* restructured form of amorphous HfO2 with F, recoil ejection of HfF from the surface, collective outward surface-normal recoil of 26.12 eV on HfF with its co-shared ligands, 4 Hf-O, 2 Hf-F and 1 F-Hf substrate bonds, Hf 3.49 Å below the highest atom, 1.19 nm² cell, 0 K, one trajectory: r2SCAN molecular dynamics (remark: a learned potential made the glass) net potential-energy increase ΔEp after 231.98 fs 16.21 eV, net potential-energy increase ΔEp after 260.64 fs 16.15 eV, net potential-energy increase ΔEp after 292.29 fs 17.01 eV